First-principles data

formula & symmetry & case & theory & density of states within about 0.4 eV of the Fermi energy [states/eV per atom] \\
\hline
HfTi₂C₃ & P-3m1, #164 & under 5 GPa & DFT (r2SCAN) & 0.122 \\